At the HSE06 level, K₃SbSe₃ (space group P2₁3) shows a calculated band gap of 3.1 eV.
At the HSE06 level, SrB₂O₄ (space group Pbcn) shows a calculated band gap of 6.8 eV.